Calculated properties

1. InGa3AlAs5 in C2, #5, 50% unlike-species pairs, C2 ordering: r²SCAN+D3(BJ) (remark: doubtful: it includes the strain energy of another functional's geometry) energy difference ΔE with respect to the Imm2 arrangement having 40% dissimilar-atom pairs -0.741 meV/atom